In3Pd2PtY3 [#189] by MACE-MPA-0 (machine-learned potential) -> lowest zone-center optical phonon frequency (negative if imaginary) 71.50 cm-1
Cd2ZnS2Te [P3m1] by Stillinger-Weber (force field) -> lowest zone-center optical phonon frequency (negative if imaginary) 61.76 cm-1
AlFeMnNb [#216] by DFT-PBEsol -> lowest zone-center optical phonon frequency (negative if imaginary) 235.0 cm-1
ZnAuHf4N2 [#187] by PET-MAD-S 1.6 (machine-learned potential) -> lowest zone-center optical phonon frequency (negative if imaginary) 43.74 cm-1
Mo6Nb2Ti [#2] by DFT-PBEsol -> lowest zone-center optical phonon frequency (negative if imaginary) 133.6 cm-1
BaZnGa [P63/mmc] by PET-OMat-S (machine-learned potential) -> lowest zone-center optical phonon frequency (negative if imaginary) 46.33 cm-1
CaCs2Se2 [#72] by DFT-PBEsol -> lowest zone-center optical phonon frequency (negative if imaginary) 28.78 cm-1
V3Ti [#63] by DFT-PBEsol -> lowest zone-center optical phonon frequency (negative if imaginary) 80.46 cm-1
MgBaS2 [#59] by PET-OMat-S (machine-learned potential) -> lowest zone-center optical phonon frequency (negative if imaginary) 55.30 cm-1
La2PdAl6 [P-3m1] by DFT-PBEsol -> lowest zone-center optical phonon frequency (negative if imaginary) 77.71 cm-1
Ru3Ta2La [#123] by PET-OMAD-S (machine-learned potential) -> lowest zone-center optical phonon frequency (negative if imaginary) 52.38 cm-1
IrPTe [#29] by DFT-PBEsol -> lowest zone-center optical phonon frequency (negative if imaginary) 111.2 cm-1
GaScY [#129] by DFT-PBEsol -> lowest zone-center optical phonon frequency (negative if imaginary) 32.05 cm-1
Zn4HgSTe4 [#160] by PET-OMat-S (machine-learned potential) -> lowest zone-center optical phonon frequency (negative if imaginary) 17.99 cm-1
Zr5NO2 [C2/c] by MACE-MPA-0 (machine-learned potential) -> lowest zone-center optical phonon frequency (negative if imaginary) 95.83 cm-1
Bi2CaF8 [#139] by SevenNet-0 (machine-learned potential) -> lowest zone-center optical phonon frequency (negative if imaginary) 66.45 cm-1
IrSc2O6 [#136] by MACE-MPA-0 (machine-learned potential) -> lowest zone-center optical phonon frequency (negative if imaginary) 93.87 cm-1
Ni4TaP2 [#136] by MACE-MPA-0 (machine-learned potential) -> lowest zone-center optical phonon frequency (negative if imaginary) 39.59 cm-1
MnNbAs [#189] by DFT-r2SCAN (remark: not the ground state; doubtful) -> lowest zone-center optical phonon frequency (negative if imaginary) 82.48 cm-1
Pb4MgS2Se3 [#160] by DFT-PBEsol -> lowest zone-center optical phonon frequency (negative if imaginary) 34.31 cm-1
PtTa [#129] by MACE-MPA-0 (machine-learned potential) -> lowest zone-center optical phonon frequency (negative if imaginary) 85.48 cm-1
GaLa3O [#12] by DFT-PBEsol -> lowest zone-center optical phonon frequency (negative if imaginary) 44.71 cm-1
AuCa2Sr [#62] by PET-MAD-S 1.6 (machine-learned potential) -> lowest zone-center optical phonon frequency (negative if imaginary) 12.85 cm-1
HgSnS2 [#166] by PET-OMAD-S (machine-learned potential) -> lowest zone-center optical phonon frequency (negative if imaginary) 20.19 cm-1